Simulation summary

compound	case	method	result
second transition state in the aqueous oxidation of the Si-P bond of SiH2(OH)-PH2 (a cluster model of phosphorus-doped silicon) by H2SO5	3 further explicit waters, etchant at 1 mol/L, its parts already together, multistep oxidation; at this point: 2 H transfers	ωB97M-V/SMD//B3LYP-D4	Si–P(leaving group) Wiberg bond index 0.79; partial charge on the central Si from IAO population analysis 1.02 e; q_IAO(leaving P) 0.96 e
the first intermediate in the aqueous cleavage of the Si-P bond of SiF3-PH2 (a cluster model of phosphorus-doped silicon) by water	3 further explicit waters, in pure water, associative path; at this point: adduct	ωB97M-V/SMD//B3LYP-D4	Si–P(leaving group) Wiberg bond index 0.91; partial charge on the central Si from IAO population analysis 1.76 e; q_IAO(leaving P) -0.22 e; Wiberg bond order of the new Si–O bond 0.56